DFT results

According to DFT-r2SCAN, H in an interstitial position adjacent to N in an interstitial position in baddeleyite-type HfO2 (spin-polarized, total moment 0 μB at charge state 0 and 1 μB at charge state -1) (remark: one charge is never the lowest (negative U); the host also self-traps holes; such barriers missed their lab check, and real ones can be far lower) has a classical h⁺ capture barrier (CCD curve crossing, q_initial = -1) of 0.05 eV.

According to HISS, a substitutional F impurity at the C site adjacent to a missing Si atom in 4H-SiC (P6_3mc, #186) (hk pair with h on the Si sublattice and k on the C sublattice, net magnetic moment 1 μB when the charge is +2 and 2 μB when it is +1) (remark: may be a broken-symmetry spin state; such barriers missed their lab check, and real ones can be far lower) has a classical h⁺ capture barrier (CCD curve crossing, q_initial = +1) of 0.75 eV and an activation barrier for capture of a hole at charge +1, Marcus model of 0.75 eV.

At the DFT-r2SCAN level, a substitutional P impurity at the O site in alpha-quartz SiO2 (P3_221, #154) (total magnetization (μB): 1 for q = +2, 2 for q = +1, metastable minimum for q = +1) (remark: it has rearranged away from the named sites; a lower electronic state was found; the carrier changes its orbital on the way; one vibration describes it poorly; from an extrapolated curve; such barriers missed their lab check, and real ones can be far lower) shows a classical electron-capture energy barrier from the crossing of the configuration-coordinate curves, initial charge +2 of 0.81 eV and a classical h⁺ capture barrier (CCD curve crossing, q_initial = +1) of 0.06 eV.

According to DFT-r2SCAN, a substitutional Ru impurity at the Zr site in monoclinic ZrO2 (P2_1/c, #14) (spin-polarized, total moment 2 μB at charge state +2 and 3 μB at charge state +1) (remark: the spin is unsure; a lower electronic state was found; the carrier changes its orbital on the way; the host also self-traps holes; from an extrapolated curve; such barriers missed their lab check, and real ones can be far lower) has a classical h⁺ capture barrier (CCD curve crossing, q_initial = +1) of 0.22 eV and an activation barrier for capture of a hole at charge +1, Marcus model of 0.22 eV.

At the DFT-HSE06 level, a substitutional Ca impurity at the Ga site adjacent to H in an interstitial position in wurtzite GaN (spin-polarized, total moment 1 μB at charge state +1 and 0 μB at charge state 0) (remark: from an extrapolated curve; such barriers missed their lab check, and real ones can be far lower) shows a classical h⁺ capture barrier (CCD curve crossing, q_initial = 0) of 0.12 eV and an activation barrier for capture of a hole at charge 0, Marcus model of 0.12 eV.

At the DFT-r2SCAN level, a substitutional Al impurity at the Si site in hafnon (HfSiO4) (spin-polarized, total moment 1 μB at charge state 0 and 0 μB at charge state -1) (remark: the same atoms are lower as another defect; from an extrapolated curve; such barriers missed their lab check, and real ones can be far lower) shows a classical h⁺ capture barrier (CCD curve crossing, q_initial = -1) of 0.04 eV and an activation barrier for capture of a hole at charge -1, Marcus model of 0.04 eV.

At the DFT-HSE06 level, Ca on Al's site in wurtzite AlN (P63mc) (net spin 1 μB at charge 0 and 0 μB at charge -1) (remark: the carrier changes its orbital on the way; from an extrapolated curve; such barriers missed their lab check, and real ones can be far lower) shows a classical h⁺ capture barrier (CCD curve crossing, q_initial = -1) of 0.04 eV.

At the DFT-HSE06 level, Mn in an interstitial position in zincblende SiGe (ordered alloy, total magnetic moment 4 μB for q = +1 and 3 μB for q = 0) (remark: the spin is unsure; from an extrapolated curve; such barriers missed their lab check, and real ones can be far lower) shows a classical electron-capture energy barrier from the crossing of the configuration-coordinate curves, initial charge +1 of 0.00 eV.